Simulation summary

gaseous SiH2(thf), name: dihydrido(tetrahydrofuran)silicon by B2GP-PLYP-D3(BJ)//ωB97X-D3(BJ) (remark: not checked against measurements) -> vertical ionization energy 7.25 eV, adiabatic ionization energy 6.42 eV, adiabatic electron affinity (the anion is in loosely held pieces) 0.34 eV, anion vertical detachment energy (the anion is in loosely held pieces) 1.28 eV
β-Si3N4 (0001) facet functionalized with NH2 at 6.0/nm² and NH at 6.0/nm², C atom (bonded to 3 H and Al; one of 2 alike) of intact adsorbed AlMe2(OiPr), adsorption density 0.67 nm⁻² by r2SCAN on r2SCAN+rVV10 geometries -> Bader charge of C (ground state) -0.66 e, Bader charge of C (with the core hole, counting its charge) -1.34 e, adsorbate's gain of Bader electrons with the core hole (which overstates the charge transfer) 0.07